Compound & Space group & Case & Method & Remark & Result \\
\hline
ferroelectric orthorhombic hafnium(IV) oxide & - & Mg_Hf-Mg_Hf complex, charge -1, spin 1/2, about C1 symmetry, nucleus: O with 1 O at 1.33 Å, 1 Mg at 2.06 Å and 1 Hf at 2.30 Å, with the most spin & r2SCAN on HSE06 geometries & this charge is never the stable one; the electron may be partly the host's own; the sign means little, as η is near 1 & ¹⁷O nuclear quadrupole coupling e²Qq/h 13.3 MHz \\
m-zirconium(IV) oxide & - & Hf_Zr-C_O complex, charge +1, spin 1/2, on the O site with 3 Zr at a mean 2.09 Å, about C1 symmetry, nucleus: O with 3 Zr at 2.05 to 2.15 Å, 2.75 Å from the atom with the most spin & PBEsol on HSE06 geometries & the sign means little, as η is near 1 & ¹⁷O nuclear quadrupole coupling e²Qq/h 0.31 MHz \\
α-Al2O3 & R-3c & Re on Al's site, charge -1, spin 1/2, about C1 symmetry, nucleus: O with 3 Al at 1.81 to 2.01 Å and 1 Re at 2.08 Å, 2.08 Å from the atom with the most spin & r2SCAN on HSE06 geometries & - & ¹⁷O nuclear quadrupole coupling e²Qq/h 2.02 MHz; net unpaired spin inside the atomic Voronoi polyhedron 0.048 electrons \\